Calculated properties

TiFePt2 in P4/mmm, neutral Fe vacancy (V_Fe), calculated in a cell of 32 atoms; GGA-PBEsol; DOS near EF (about ±0.4 eV) 0.562 states/eV per atom; spin polarisation near the Fermi level -64.26 %; total spin magnetic moment of the cell 12.78 Bohr magnetons; max. atomic spin moment ms 2.405 Bohr magnetons
Ge7Si4C3 in R3m, neutral Ge vacancy (V_Ge) (site 2 of 7), calculated in a cell of 42 atoms; r2SCAN+SOC; DOS near EF (about ±0.4 eV) 0.121 states/eV per atom
YRuSi in P4/nmm, Pd substituting for Ru, 1 in 8; LDA; DOS near EF (about ±0.4 eV) 0.625 states/eV per atom
Co2Al in I4/mcm; OFR2; DOS near EF (about ±0.4 eV) 0.937 states/eV per atom; spin polarisation near the Fermi level -61.14 %; max. atomic spin moment ms 1.368 Bohr magnetons
Co7Ga in Fm-3m; MS-PBEl; DOS near EF (about ±0.4 eV) 0.762 states/eV per atom; spin polarisation near the Fermi level -40.05 %; max. atomic spin moment ms 1.625 Bohr magnetons
Y2RhPt5 in Pbam, neutral Rh vacancy (V_Rh), calculated in a cell of 32 atoms; r2SCAN+SOC; DOS near EF (about ±0.4 eV) 0.712 states/eV per atom
Sr2ZnIn2 in C2/m, Ga-on-Zn substitution (Ga_Zn), site fraction 1/6; r²SCAN; DOS near EF (about ±0.4 eV) 0.590 states/eV per atom
Ca3Pt8In in R3m; optB88-vdW; DOS near EF (about ±0.4 eV) 0.471 states/eV per atom
Zr4MnRh3 in P4/mmm, Ta substituting for Zr (8-fold site), 1 in 16; r2SCAN+SOC; DOS near EF (about ±0.4 eV) 0.737 states/eV per atom
NiCu2Al4 in I4/mmm; AM05; DOS near EF (about ±0.4 eV) 0.247 states/eV per atom
Rh2AsSb in P2_1/c, Bi-on-As substitution (Bi_As), with 25% bismuth; GGA-PBEsol; DOS near EF (about ±0.4 eV) 0.454 states/eV per atom
Rh3In in I4/mmm, Ge-on-In substitution (Ge_In), site fraction 1/8; HSE; DOS near EF (about ±0.4 eV) 0.569 states/eV per atom
TiPtAl5 in P4/mmm, Ge-on-Al substitution (Ge_Al) (12-fold site), site fraction 1/20; vdW-DF-cx; DOS near EF (about ±0.4 eV) 0.507 states/eV per atom
Zr3Pt4Si4 in C2/m; r²SCAN; DOS near EF (about ±0.4 eV) 0.302 states/eV per atom
NpSi3 in P4/mmm, Hf substituting for Np, 1 in 8; PBEsol+SOC (remark: doubtful); DOS near EF (about ±0.4 eV) 0.909 states/eV per atom; total spin magnetic moment of the cell 1.517 Bohr magnetons; max. atomic spin moment ms 1.172 Bohr magnetons; maximum absolute local orbital moment 0.958 Bohr magnetons
Hf2Pd9Sn in P4/mmm, Ag-on-Pd substitution (Ag_Pd) (site 1 of 4), site fraction 1/18; HISS; DOS near EF (about ±0.4 eV) 0.213 states/eV per atom
Cr3Al in Pm-3n; r2SCAN-L; DOS near EF (about ±0.4 eV) 0.684 states/eV per atom
HfRh2Ga in P4/mmm, Pd substituting for Rh, 1 in 16; GGA-PBEsol; DOS near EF (about ±0.4 eV) 0.529 states/eV per atom
Hf6C3N2O in P-1, neutral N vacancy (V_N), calculated in a cell of 36 atoms; r²SCAN; DOS near EF (about ±0.4 eV) 0.239 states/eV per atom
Pt3Al in Pm-3m, Ti-on-Pt substitution (Ti_Pt), with 4.17% titanium; TPSS; DOS near EF (about ±0.4 eV) 0.462 states/eV per atom
Pd9Al2Bi in P4/mmm, neutral Al vacancy (V_Al), calculated in a cell of 48 atoms; r2SCAN+D3(BJ)-ATM+SOC; DOS near EF (about ±0.4 eV) 0.581 states/eV per atom
HfTiMoNi in F-43m, neutral Hf vacancy (V_Hf), calculated in a cell of 32 atoms; HSE; DOS near EF (about ±0.4 eV) 0.532 states/eV per atom
CaPtGe in P2_1/c; HISS; DOS near EF (about ±0.4 eV) 0.183 states/eV per atom
Hf6InN in R-3; GGA-PBEsol; DOS near EF (about ±0.4 eV) 0.816 states/eV per atom
1T-VS2 in P-3m1, Fe-on-vanadium substitution (Fe_V), with 25% iron; optB88-vdW; DOS near EF (about ±0.4 eV) 0.506 states/eV per atom; spin polarisation near the Fermi level 8.79 %; total spin magnetic moment of the cell 0.474 Bohr magnetons; max. atomic spin moment ms 0.227 Bohr magnetons
Ba2AuCu3As4 in P-4m2, neutral Au-on-Cu antisite (Au_Cu) (4-fold site), calculated in a cell of 40 atoms; LDA+SOC; DOS near EF (about ±0.4 eV) 0.382 states/eV per atom
Zr2NbRh in P4/mmm, Pd-on-Rh substitution (Pd_Rh), site fraction 1/8; GGA-PBEsol; DOS near EF (about ±0.4 eV) 0.963 states/eV per atom
Hf2Zr2NbS10 in P3m1, I-on-S substitution (I_S) (site 4 of 10), site fraction 1/30; r2SCAN+D3(BJ); DOS near EF (about ±0.4 eV) 0.280 states/eV per atom
YRh7 in Fm-3m; revTPSS; DOS near EF (about ±0.4 eV) 0.991 states/eV per atom
Mg2Cu3P in P6_3/mmc; HSE; DOS near EF (about ±0.4 eV) 0.150 states/eV per atom
YFe6Si6 in P6/mmm, Ge substituting for Si (site 2 of 3), 1 in 18; GGA-PBEsol; DOS near EF (about ±0.4 eV) 0.800 states/eV per atom; spin polarisation near the Fermi level -48.25 %; total spin magnetic moment of the cell 19.55 Bohr magnetons; max. atomic spin moment ms 1.215 Bohr magnetons
Hf4C2SbAs in P-6m2, Ti-on-Hf substitution (Ti_Hf) (site 1 of 2), site fraction 1/16; BEEF-vdW; DOS near EF (about ±0.4 eV) 0.432 states/eV per atom